Calculated properties

PET-OMat-S (machine-learned potential) run on YCu3P [P4mm, #99] finished: bulk modulus = 109 GPa
PET-MAD-S 1.6 (machine-learned potential) run on MgPbPAs [I2_12_12_1, #24] finished: bulk modulus = 51 GPa
PBEsol run on MgLa2SiO6 [R-3, #148] finished: bulk modulus = 178 GPa
PBEsol run on Mg6TiO8 [Fm-3m, #225] finished: bulk modulus = 140 GPa